Computed values

- Ti4N3 (R-3m): r2SCAN net spin moment 0.00 Bohr magnetons per atom
- orthorhombic HfSnO<sub>4</sub> (Cmmm): r2SCAN E<sub>f</sub> -2.81 eV/atom
- barium selenide (100) on RbLaSe<sub>2</sub> (10-14): r2SCAN+rVV10 with HSE06 band edges E<sub>v</sub>(film) - E<sub>v</sub>(substrate) 0.0449 eV, E<sub>c</sub>(film) - E<sub>c</sub>(substrate) -0.158 eV
- C2/m NbSb2(001) on Fm-3m LuN(100): r2SCAN+rVV10 (remark: this method failed a lab check: work of separation) work of separation 1.81 J/m^2
- Lu on CdSe(10-10): r2SCAN energy per unit interface area -2.72 J/m^2
- Pm-3m YPd3(110) on F-43m ZnSe(110): r2SCAN+rVV10 with HSE06 band edges (remark: this method failed a lab check: a barrier's change between two metals on one substrate) electron barrier height 0.998 eV, hole barrier height 1.34 eV
- zirconium monogermanide (010)/lead selenide (100) stack: r2SCAN+rVV10 with HSE06 band edges (remark: this method failed a lab check: a barrier's change between two metals on one substrate) hole barrier height 0.871 eV
- FeAl<sub>3</sub>Si<sub>2</sub> (001)/titanium nitride (100): r2SCAN+rVV10 work of separation 2.07 J/m^2, minimum distance across the interface d<sub>min</sub> 2.00 angstrom, contact potential difference V<sub>CPD</sub> 1.46 eV
- Mo<sub>3</sub>Ga (100)/nickel monosilicide (001): r2SCAN+rVV10 work of separation 4.43 J/m^2, minimum distance across the interface d<sub>min</sub> 2.41 angstrom, contact potential difference V<sub>CPD</sub> -0.402 eV
- junction between germanium and Ga<sub>0.3125</sub>Al<sub>0.6875</sub>As (substrate: Ge(110)): HSE06 + spin-orbit coupling (remark: this method failed a lab check: barrier for electrons) E<sub>c</sub>(second layer) - E<sub>c</sub>(first layer) 0.189 eV
- sodium phosphide (0001)/silica (101) [P4<sub>1</sub>2<sub>1</sub>2]: r2SCAN+rVV10 minimum distance across the interface d<sub>min</sub> 2.17 angstrom, interface dipole -4.61 eV
- P63/mmc WS2(0001) on P63/mmc YCuO2(11-20): r2SCAN+rVV10 with HSE06 band edges E<sub>v</sub>(film) - E<sub>v</sub>(substrate) -0.178 eV, E<sub>c</sub>(film) - E<sub>c</sub>(substrate) -2.60 eV
- Pd<sub>5</sub>B<sub>2</sub> (201)/thallium antimony telluride (0001): r2SCAN+rVV10 (remark: this method failed a lab check: work of separation) work of separation 1.38 J/m^2
- Fm-3m Pd(100) on Pnma SrSnO3(010): r2SCAN+rVV10 with HSE06 band edges (remark: this method failed a lab check: a barrier's change between two metals on one substrate) electron barrier height 1.36 eV, hole barrier height 2.21 eV
- Ti<sub>5</sub>Si<sub>4</sub> (100)/AlB2-type yttrium disilicide (10-10): r2SCAN+rVV10 work of separation 2.81 J/m^2, minimum distance across the interface d<sub>min</sub> 2.20 angstrom, contact potential difference V<sub>CPD</sub> -0.740 eV
- ScAl<sub>3</sub>N<sub>4</sub> (010) [wurtzite (11-20)] on hexagonal gallium nitride (11-20): r2SCAN+rVV10 with HSE06 band edges E<sub>v</sub>(film) - E<sub>v</sub>(substrate) -0.679 eV, E<sub>c</sub>(film) - E<sub>c</sub>(substrate) 1.16 eV
- Ag<sub>2</sub>BaGeS<sub>4</sub> (110) on hexagonal molybdenum ditelluride (0001): r2SCAN+rVV10 with HSE06 band edges E<sub>v</sub>(film) - E<sub>v</sub>(substrate) 0.626 eV, E<sub>c</sub>(film) - E<sub>c</sub>(substrate) 1.04 eV
- lead sulfide (110) on Sr<sub>2</sub>SnS<sub>4</sub> (100): r2SCAN+rVV10 with HSE06 band edges E<sub>v</sub>(film) - E<sub>v</sub>(substrate) 1.97 eV, E<sub>c</sub>(film) - E<sub>c</sub>(substrate) -1.17 eV
- bismuth telluride (0001)/cesium bromide (110): r2SCAN+rVV10 work of separation 0.221 J/m^2, minimum distance across the interface d<sub>min</sub> 3.69 angstrom, interface dipole 0.276 eV
- tin (100)/B<sub>13</sub>C<sub>2</sub> (0001): r2SCAN+rVV10 work of separation 1.64 J/m^2, minimum distance across the interface d<sub>min</sub> 2.31 angstrom, contact potential difference V<sub>CPD</sub> -0.594 eV
- Fm-3m MgO(100) on Cmce Ba2PdF6(100), fit 2: r2SCAN+rVV10 with HSE06 band edges E<sub>v</sub>(film) - E<sub>v</sub>(substrate) 1.50 eV, E<sub>c</sub>(film) - E<sub>c</sub>(substrate) 4.16 eV
- LaMn2Si2 (I4/mmm): r2SCAN G 68 GPa, Young's modulus 161 GPa
- P63/mmc Ta3AlC2(0001) on I4/mmm Rb2HgO2(001): r2SCAN+rVV10 with HSE06 band edges (remark: this method failed a lab check: a barrier's change between two metals on one substrate) electron barrier height 2.64 eV, hole barrier height 0.749 eV
- ScPt (110)/SiC<sub>2</sub>N<sub>4</sub> (110): r2SCAN+rVV10 (remark: this method failed a lab check: work of separation) work of separation 0.793 J/m^2
- palladium silicide (0001)/Y<sub>6</sub>WO<sub>12</sub> (11-20): r2SCAN+rVV10 (remark: this method failed a lab check: work of separation) work of separation 1.21 J/m^2
- scandium arsenide (100)/iridium (100): r2SCAN+rVV10 work of separation 3.86 J/m^2, minimum distance across the interface d<sub>min</sub> 2.59 angstrom, contact potential difference V<sub>CPD</sub> -1.40 eV
- rubidium hexachlorotellurate (111) on Sb<sub>2</sub>TeSe<sub>2</sub> (0001): r2SCAN+rVV10 with HSE06 band edges E<sub>v</sub>(film) - E<sub>v</sub>(substrate) -1.61 eV, E<sub>c</sub>(film) - E<sub>c</sub>(substrate) 0.957 eV
- amorphous Ga0.9Hf0.1O1.55 on GaN: dielectric-dependent PBE0 (remark: a learned potential made the glass) calculated electronic band gap of the insulating layer 4.87 eV
- junction between In<sub>0.1875</sub>Al<sub>0.125</sub>Ga<sub>0.6875</sub>As and Al<sub>0.75</sub>Ga<sub>0.25</sub>As<sub>0.8125</sub>P<sub>0.1875</sub> (substrate: GaAs(001)): HSE06 + spin-orbit coupling E<sub>c</sub>(second layer) - E<sub>c</sub>(first layer) 0.200 eV, E<sub>v</sub>(first layer) - E<sub>v</sub>(second layer) 0.511 eV, calculated band gap E<sub>g</sub> of the first layer 1.23 eV, calculated band gap E<sub>g</sub> of the second layer 1.94 eV
- BaZrN<sub>2</sub> (001)/Sr<sub>3</sub>Ti<sub>2</sub>O<sub>7</sub> (001): r2SCAN+rVV10 work of separation 0.727 J/m^2, minimum distance across the interface d<sub>min</sub> 2.61 angstrom, interface dipole 0.110 eV
- RbHoS<sub>2</sub> (11-20) on germanium selenide (100): r2SCAN+rVV10 with HSE06 band edges (remark: 4f levels left out) E<sub>v</sub>(film) - E<sub>v</sub>(substrate) -1.42 eV, E<sub>c</sub>(film) - E<sub>c</sub>(substrate) 0.406 eV
- I41/amd Sn(100) on C2/m CuAl(11-2), fit 3: r2SCAN+rVV10 work of separation 1.58 J/m^2, minimum distance across the interface d<sub>min</sub> 2.58 angstrom, contact potential difference V<sub>CPD</sub> -0.308 eV